DFT results

Crystal, Symmetry, Theory, Remark, Formation energy [eV per atom]
Ta2NbSi6, C222, DFT-LDA, doubtful: it includes the strain energy of another functional's geometry, -0.59
RuWTa2, No. 123, WC, doubtful: it includes the strain energy of another functional's geometry, -0.28